We ran r²SCAN+rVV10 on V5Te8 (space group C2/m) and found that its states at the Fermi level is 0.39 per eV per atom.
We ran DFT (r2SCAN) on Mg4InGa2 (space group P1) and found that its states at the Fermi level is 0.32 per eV per atom.
When Ba2Ag7Ga2 (space group C2/m) is calculated with DFT (r2SCAN), the states at the Fermi level is 0.40 per eV per atom.
When PdSn4P2 (space group P2/m) is calculated with r²SCAN+rVV10, the states at the Fermi level is 0.25 per eV per atom.
When Bi2CuS4 (space group Pnma) is calculated with r²SCAN+rVV10, the states at the Fermi level is 0.62 per eV per atom.
We ran r²SCAN+rVV10 on LaRuGeO (space group P4/nmm) and found that its states at the Fermi level is 0.41 per eV per atom.
When MnCu3Zn4 (space group Pmma) is calculated with DFT (r2SCAN), the states at the Fermi level is 0.29 per eV per atom.
When Bi3Sb (space group Pmm2) is calculated with r²SCAN+rVV10, the states at the Fermi level is 0.075 per eV per atom.